* a-InZnO (In:Zn = 2:1), In atom (bonded to 5 O; to 6 O without the defect; 2.56 Å from the defect) at an O vacancy (charge 0; the missing O was bonded to 4 In; nearest metals In at 2.0 Å, In at 2.0 Å, In at 2.5 Å, In at 2.6 Å and In at 3.3 Å): r2SCAN (remark: such values missed their lab check, which had only other elements; a learned potential made the glass; it may ionize in a larger cell; includes a lasting rearrangement of the glass) indium-115 quadrupolar coupling C_Q -152 MHz, asymmetry η<sub>Q</sub> of the quadrupole coupling tensor 0.82
* indium(III) phosphide, S<sub>P</sub>–P<sub>In</sub> pair, charge +1: r2SCAN Q_P (Bader, single atom at r = 1.6 Å from the defect centre) 0.10 e, 3-atom average of the P net atomic charge (Bader) at 3.2 Å from the defect center -0.59 e, 3-atom average of the In net atomic charge (Bader) at 3.3 Å from the defect center 0.90 e, 6-atom average of the In net atomic charge (Bader) at 4.3 Å from the defect center 0.83 e, 3-atom average of the P net atomic charge (Bader) at 5.3 Å from the defect center -0.81 e
* near-interface As vacancy at Al<sub>2</sub>O<sub>3</sub> on cation-terminated In<sub>0.5</sub>Ga<sub>0.5</sub>As(001), 4.9 Å into the In0.5Ga0.5As from interface 1, the upper cation-terminated (001) face of In0.5Ga0.5As against Al2O3, at a site bonded to 2 Ga + 2 In: HSE06 (remark: one site in one model) M<sub>tot</sub> (spin) for charge state +3 0.00 μB, R<sub>min</sub>(In-In) across the vacancy (charge +3) 4.95 Å
* monoclinic HfO<sub>2</sub>(-111), initially bare, with 0.8 HF per nm² added, recoil ejection of HfF from the surface, kick along the outward normal to the group HfF as a whole with ligands that it shared with its neighbours, which has 6 Hf-O and 1 F-Hf bonds to the surface and whose Hf lies 1.71 Å below the highest atom, 1.31 nm² cell at 0 K, one trajectory after a recoil of 16.88 eV, the departing fragment being the kicked atoms with any ligands that hung on them, less any that have broken away: r2SCAN molecular dynamics (remark: may be off, as the trajectory didn't conserve energy well) restoring force on the departing fragment at 162.01 fs 2.14 eV/Å, restoring force on the departing fragment at 229.96 fs 1.64 eV/Å, restoring force on the departing fragment at 333.13 fs 0.66 eV/Å
* O-adsorbed Au(111) (θ = 20.6 O/nm², initially adsorbate-free surface), 0.87 nm² cell: r2SCAN+rVV10 (remark: a rebuilt layer, which a real surface needn't reach) average Bader atomic charge before the modification, for lifted surface Au bonded to 3 of the added O -0.04 e, final mean Bader charge on lifted surface Au with 3 bonds to added O 0.83 e, pre-modification mean bond distance of intact back bonds to Au for lifted surface Au coordinated by 3 added O 2.899 Å, mean Au–Au back-bond length after modification (intact bonds, lifted surface Au bound to 3 added O) 3.042 Å
* zinc-blende GaAs in F-43m, Ga on As's site next to S on As's site, charge 0, Cs symmetry, atom: the defect's S, with 4 Ga as neighbours: HSE06 at r2SCAN's lattice highest single-atom vibrational wavenumber in a 64-site cell with one k-point and all other atoms frozen 256 cm⁻¹
* tungsten thermal ALD on the W(110) surface by alternating WO<sub>2</sub>Cl<sub>2</sub> and N<sub>2</sub>H<sub>4</sub> pulses, doses: 10 Pa for 2 s then 100 Pa for 10 s, with 5 s purges: a mean-field microkinetic model on rev-vdW-DF2 (worse than guessing on published processes) (remark: this model missed its lab check; saturation is unsure, as dense layers rebuild the surface; no growth of W; that may be false, as this functional puts deposition too far uphill) net growth per cycle (GPC) of W at 400 °C 0.00 atoms/nm²
* reaction Ru(CH2CHCHCH2)(PhEt)* → Ru(CH2CHCHCH)(PhEt)* + H* on Ru(0001), PhEt: ethylbenzene: r2SCAN+rVV10//rev-vdW-DF2 (remark: the same calculation in rev-vdW-DF2 missed its lab check; a bond is so stretched that an adsorbate may be little more than its pieces) activation barrier relative to the adsorbed reactant 0.45 eV
* rhombohedral lanthanum aluminum oxide, Zr<sub>La</sub> defect: HSE06 (remark: a charge may not be stable; this method missed its lab check) minimum stable charge q<sub>min</sub> -1 e
* ZrSiO4 in I41/amd, La on Zr's site next to interstitial H, charge +2, spin 1, about C1 symmetry, nucleus: Si with 4 O at 1.60 to 1.64 Å, 1.64 Å from the atom with the most spin: HSE06 (remark: the defect's images may have set the spin's place; the isotropic part lacks core polarization) isotropic hyperfine interaction with the ²⁹Si nucleus 14.5 MHz, silicon-29 dipolar hyperfine coupling constant (A∥ − A<sub>iso</sub>)/2 -0.32 MHz
* reaction Ni(EtCp)2* → Ni(cyclo[C(CHCH3)CHCHCHCH])(EtCp)* + H* on Al/Ni-terminated NiAl(110) precovered with 4.9 C2H5 per nm², 1.64 nm² cell: rev-vdW-DF2 d(C–H) at the transition state for the bond being cleaved 1.77 Å, magnitude of the TS imaginary frequency with the slab atoms held fixed 659 cm⁻¹, Bader charge on the adsorbate in the transition state (net) 0.05 e, ZPE correction to the forward barrier -0.20 eV
* a-InGaO (In:Ga = 1:1), O atom (bonded to 2 In and 1 Ga; 3.83 Å from the defect) at interstitial H (charge -1; as a hydroxyl; nearest metals Ga at 2.3 Å, Ga at 2.6 Å, In at 2.6 Å, Ga at 2.7 Å and In at 2.7 Å): r2SCAN (remark: such values missed their lab check; a learned potential made the glass; metals trap two of the electrons, and in HSE06 such forms are almost never as stable as charge +1; includes a lasting rearrangement of the glass) C_Q(¹⁷O) 5.23 MHz, asymmetry η<sub>Q</sub> of the quadrupole coupling tensor 0.45